| formula | theory | remark | result |
|---|---|---|---|
| YZn(111) (Pm$\bar{3}$m) on top of Au(111) (Fm$\bar{3}$m) | r²SCAN+rVV10 | - | work of separation 3.15 J/m²; shortest distance across 2.62 Å; contact potential -2.71 eV |
| RuAl(110) (Pm$\bar{3}$m) on top of Ti$_{5}$Si$_{3}$(10$\bar{1}$0) (P6$_{3}$/mcm) | r²SCAN+rVV10 | - | work of separation 4.99 J/m²; shortest distance across 2.30 Å; contact potential 0.185 eV |
| InNbO$_{4}$(110) (P2/c) on top of InP(110) (F$\bar{4}$3m) | r²SCAN+rVV10 | - | work of separation 0.680 J/m²; shortest distance across 2.15 Å; interface dipole 0.0978 eV |
| Pnma PdGe(101) on P63/mmc LaSeF(10-12), fit 2 | r²SCAN+rVV10 | this method failed a lab check: work of separation | work of separation 1.03 J/m² |
| GdSb(100) (Fm$\bar{3}$m) on top of 4H SiC(0001)A | r²SCAN+rVV10 | this method failed a lab check: work of separation | work of separation 1.93 J/m² |
| W$_{5}$Si$_{3}$(110) (I4/mcm) on top of AlInAs$_{2}$(100) (P$\bar{4}$m2) [zincblende (110)] | r²SCAN+rVV10 | this method failed a lab check: work of separation | work of separation 2.36 J/m² |
| Fd-3m LaPt2(111) on Fm-3m CoSi2(111) | r²SCAN+rVV10 | - | work of separation 2.80 J/m²; shortest distance across 2.29 Å; contact potential -1.83 eV |
| PrBr$_{3}$(10$\bar{1}$1) (P6$_{3}$/m) on top of CaMg$_{2}$N$_{2}$(0001) (P$\bar{3}$m1), fit 2 | r²SCAN+rVV10 | - | work of separation 0.244 J/m²; shortest distance across 2.86 Å; interface dipole 0.289 eV |
| As$_{2}$Te$_{3}$(001) (C2/m) on top of Si(100) (Fd$\bar{3}$m), fit 2 | r²SCAN+rVV10 | - | work of separation 1.24 J/m²; shortest distance across 2.38 Å; interface dipole -0.0398 eV |
| Dy$_{2}$O$_{3}$(110) (Ia$\bar{3}$) on top of ZnTe(110) (F$\bar{4}$3m) | r²SCAN+rVV10 | - | work of separation 0.536 J/m²; shortest distance across 1.90 Å; interface dipole -1.05 eV |
| Au(111) (Fm$\bar{3}$m) on top of Ni$_{2}$Si(100) (Pnma), fit 3 | r²SCAN+rVV10 | - | work of separation 2.61 J/m²; shortest distance across 2.42 Å; contact potential 0.842 eV |
| Fm-3m AgBr(111) on F-43m InP(111)B, fit 3 | r²SCAN+rVV10 | - | work of separation 0.894 J/m²; shortest distance across 2.38 Å; interface dipole 0.819 eV |
| MgMoN$_{2}$(0001) (P6$_{3}$/mmc) on top of Ag$_{2}$SO$_{4}$(001) (Fddd) | r²SCAN+rVV10 | - | work of separation 2.23 J/m²; shortest distance across 1.94 Å; interface dipole -1.85 eV |
| Pnma SrTa2O6(101) on R-3m Ba3Nb2O8(01-12) | r²SCAN+rVV10 | - | work of separation 1.47 J/m²; shortest distance across 2.00 Å; interface dipole 0.578 eV |
| La$_{2}$Hf$_{2}$O$_{7}$(110) (Fd$\bar{3}$m) on top of LaTaO$_{4}$(001) (P2$_{1}$/c) | r²SCAN+rVV10 | - | work of separation 1.27 J/m²; shortest distance across 1.94 Å; interface dipole -0.537 eV |
| Pt(110) (Fm$\bar{3}$m) on top of DyCl$_{3}$(010) (Cmcm) | r²SCAN+rVV10 | this method failed a lab check: work of separation | work of separation 0.526 J/m² |
| K$_{2}$Te(111) (Fm$\bar{3}$m) on top of Bi$_{2}$Te$_{3}$(0001) (R$\bar{3}$m) | r²SCAN+rVV10 | - | work of separation 0.217 J/m²; shortest distance across 3.43 Å; interface dipole -0.904 eV |
| Fm-3m Pt(111) on Immm V3B4(112) | r²SCAN+rVV10 | - | work of separation 4.44 J/m²; shortest distance across 2.06 Å; contact potential 1.10 eV |
| Zr(10$\bar{1}$1) (P6$_{3}$/mmc) on top of Ta$_{2}$Si(101) (I4/mcm) | r²SCAN+rVV10 | - | work of separation 4.11 J/m²; shortest distance across 2.70 Å; contact potential 0.0213 eV |
| LaSn$_{3}$(111) (Pm$\bar{3}$m) on top of PtSe$_{2}$(0001) (P$\bar{3}$m1) | r²SCAN+rVV10 | - | work of separation 0.779 J/m²; shortest distance across 3.07 Å; contact potential -1.16 eV |
| Li$_{2}$Se(110) (Fm$\bar{3}$m) on top of CuInS$_{2}$(101) (I$\bar{4}$2d) | r²SCAN+rVV10 | - | work of separation 0.861 J/m²; shortest distance across 2.39 Å; interface dipole -0.999 eV |
| LiRhO$_{2}$(10$\bar{1}$4) (R$\bar{3}$m) on top of ZnSe(110) (F$\bar{4}$3m) | r²SCAN+rVV10 | - | work of separation 1.15 J/m²; shortest distance across 1.98 Å; interface dipole -0.827 eV |
| TiN(100) (Fm$\bar{3}$m) on top of PrCd(100) (Pm$\bar{3}$m) | r²SCAN+rVV10 | - | work of separation 1.69 J/m²; shortest distance across 2.49 Å; contact potential -0.0514 eV |
| 2L-CoNiSe$_{4}$ | r²SCAN+rVV10 | this method failed a lab check: work of separation | work of separation 0.653 J/m² |
| ZnAl$_{2}$Se$_{4}$(100) (I$\bar{4}$) on top of KNbO$_{3}$(100) (Amm2) | r²SCAN+rVV10 | - | work of separation 0.141 J/m²; shortest distance across 2.99 Å; interface dipole 0.315 eV |
| MoTe$_{2}$(0001) (P6$_{3}$/mmc) on top of La$_{2}$SiO$_{5}$(10$\bar{1}$) (P2$_{1}$/c) | r²SCAN+rVV10 | - | work of separation 0.368 J/m²; shortest distance across 3.03 Å; interface dipole -0.0417 eV |
| Bi$_{4}$Ge$_{3}$O$_{12}$(110) (I$\bar{4}$3d) on top of LaAlO$_{3}$(10$\bar{1}$4) (R$\bar{3}$c), fit 2 | r²SCAN+rVV10 | - | work of separation 1.32 J/m²; shortest distance across 1.85 Å; interface dipole -1.01 eV |
| Mg(10$\bar{1}$0) (P6$_{3}$/mmc) on top of WTe$_{2}$(001) (Pmn2$_{1}$) | r²SCAN+rVV10 | - | work of separation 0.569 J/m²; shortest distance across 2.85 Å; contact potential -1.02 eV |
| F-43m GaSb(110) on Fdd2 Ag2O3(010) | r²SCAN+rVV10 | - | work of separation 4.59 J/m²; shortest distance across 1.79 Å; interface dipole -1.39 eV |
| TiSi$_{2}$(111) (Fddd) on top of SnO$_{2}$(100) (P4$_{2}$/mnm), fit 2 | r²SCAN+rVV10 | this method failed a lab check: work of separation | work of separation 2.37 J/m² |
| TiSi(001) (Pnma) on top of Yb(111) (Fm$\bar{3}$m) | r²SCAN+rVV10 | - | work of separation 2.37 J/m²; shortest distance across 2.90 Å |
| TiPtSn(100) (F$\bar{4}$3m) on top of CdSiAs$_{2}$(101) (I$\bar{4}$2d) | r²SCAN+rVV10 | - | work of separation 1.32 J/m²; shortest distance across 2.41 Å; interface dipole -0.278 eV |